We ran r2SCAN on Pd6CuIn5 (Immm, No. 71) and found that its free-carrier plasma energy without interband screening is 6.99 eV, its minimum unscreened ħω_p over polarizations is 6.63 eV, its lowest-energy plasmon is 11.80 eV, its Q_LSP (−ε′/ε″) at 633 nm is 1.2, its total solar absorptance of an opaque surface is 28 % and its VLT (10 nm film) is 55 %.
We ran r2SCAN on Ti6RhAs2 (P-62m, No. 189) and found that its free-carrier plasma energy without interband screening is 3.26 eV, its minimum unscreened ħω_p over polarizations is 2.16 eV, its lowest-energy plasmon is 9.61 eV, its Q_LSP (−ε′/ε″) at 633 nm is 0.13, its total solar absorptance of an opaque surface is 41 % and its VLT (10 nm film) is 23 %.
We ran r2SCAN on Fe2NiSi (I4/mmm, No. 139) and found that its free-carrier plasma energy without interband screening is 5.69 eV, its minimum unscreened ħω_p over polarizations is 5.48 eV, its lowest-energy plasmon is 19.79 eV, its Q_LSP (−ε′/ε″) at 633 nm is 0.25, its total solar absorptance of an opaque surface is 39 % and its VLT (10 nm film) is 23 %.
When Cu4Ga3 (R-3) is calculated with r2SCAN, the free-carrier plasma energy without interband screening is 6.69 eV, the minimum unscreened ħω_p over polarizations is 6.59 eV, the lowest-energy plasmon is 14.11 eV, the Q_LSP (−ε′/ε″) at 633 nm is 0.76, the total solar absorptance of an opaque surface is 24 % and the VLT (10 nm film) is 15 %.